Calculated properties

* Pd5Mn (space group P-62m): PBEsol phonon-limited resistivity at 300 K 14.0 μΩ cm
* PtFe7 (space group Im-3m): PBEsol phonon-limited resistivity at 300 K 4.8 μΩ cm